Computed values

Calculations on HfO2 [C2/m, monoclinic] with GGA-PBEsol yield a calculated direct band gap of 5.172 eV. As measured, HfO2 (phase not stated) has a smallest direct gap of 5.9 eV.